DFT results

* WMoO6 (space group P4/n), -0.75% uniaxial strain along [100]: vdW-DF-cx strain energy per atom 0.408 meV per atom, σ_uniaxial (tensile > 0) -1.280 GPa
* SnSiC₂ (space group R3m), biaxially strained by +2.4% in the (0001) plane: PBEsol strain energy per atom 17.89 meV per atom, direction-averaged in-plane stress σip (positive for tension) 8.852 GPa
* TaWMo₂ (space group P2/m), biaxially strained by +1% in the (001) plane: PET-OMAD-S (machine-learned potential) strain energy per atom 3.370 meV per atom, direction-averaged in-plane stress σip (positive for tension) 3.357 GPa
* Mn2PtNi5 (space group Cmmm), +1% uniaxial strain along [100]: PET-OMat-S (machine-learned potential) strain energy per atom 0.539 meV per atom, σ_uniaxial (tensile > 0) 1.468 GPa
* 2H-SnS₂, under +5.4% shear between [11̄00] and [0001]: vdW-DF-cx strain energy per atom 2.649 meV per atom, shear stress 0.637 GPa
* Sc₂InAlN₄ (space group R3̄m), biaxially strained by +1.2% in the (0001) plane: PET-OMat-S+D3(BJ) (machine-learned potential) strain energy per atom 4.453 meV per atom, direction-averaged in-plane stress σip (positive for tension) 5.375 GPa
* C, ultrathin sheet, biaxially strained in plane by +1%: CHGNet 0.3.0 (machine-learned potential) strain energy per atom 4.858 meV per atom, avg. in-plane σ2D (tension > 0) 3.414 N/m
* WS₂, ultrathin sheet, biaxially strained in plane by +4%: Stillinger-Weber (force field) strain energy per atom 39.71 meV per atom, avg. in-plane σ2D (tension > 0) 5.160 N/m